Simulation summary

With r2SCAN+U, we obtain for Sr₄Fe₂Ga₂O₁₁ in Cmmm an atomic volume of 12.0 A^3/atom.

Calculations on Mn3IrSi in P213 with GGA-PBE yield a net magnetization of 0.49 μ_B/atom.

Calculations on AuMo₂S₄Br in Pmm2 with r2SCAN, of the electrons alone, at long wavelengths yield an index of refraction (n) of 3.028 and an optical anisotropy Δn of 1.197.

With HSE, we obtain for ScRhSe in F4̄3m a calculated band gap of 0.00 eV.

With r²SCAN, we obtain for Zr2CuGa8 in P4/mmm an atomic volume of 16.8 A^3/atom.

With GGA-PBE, we obtain for TiMn₂ in Fd3̄m a compression modulus of 198 GPa.

Calculations on Ag₂PbO₂ in C2/c with r2SCAN+rVV10 yield a ΔE_f of -0.65 eV/atom.

Calculations on YMn₂GeSi in I4mm with r²SCAN yield an atomic volume of 17.4 A^3/atom.